First-principles data

Ca2PdF6 (Cmce)
functional: HSE06
calculated least direct gap: 3.83 eV
calculated band gap with spin-orbit coupling: 3.74 eV